{"compound": "amorphous Ga-Zn oxide (Ga:Zn = 1:2)", "system": "Zn atom (bonded to 4 O; 3.53 Å from the defect) at an O vacancy (charge +2; the missing O was bonded to 1 Ga and 2 Zn; nearest metals Zn at 1.7 Å, Ga at 2.6 Å, Zn at 3.1 Å, Zn at 3.2 Å and Ga at 3.3 Å)", "method": "r2SCAN", "remark": "not checked against measurements; a learned potential made the glass; without the cell's charged background, about 0.2 eV higher per unit of positive charge; with the core hole its sign may differ", "initial-state Zn 1s binding-energy shift (relative to its element's mean in the defect-free film) [eV]": -0.48, "initial-state Zn 1s binding-energy shift (relative to the same atom without the defect) [eV]": -0.33}